Simulation summary

bare Ir(111), surface Ir atom (bonded to 9 Ir, and to Cl of the adsorbate; level with the adsorbate-free surface's top heavy atom; one of 5 alike) beside the adsorbed product of the step MoCl5 → MoCl4* + Cl*, coverage 0.98 per nm² / PBEsol ΔSCF on r2SCAN+rVV10 geometries (remark: its lab check passed, but had no case like this; the product may have lower forms) / core-level Ir 4f7/2 binding energy (from the Fermi level, calibrated to one measured line) 60.49 eV / core-level Ir 4f7/2 binding-energy shift (relative to the substrate's own line) -0.32 eV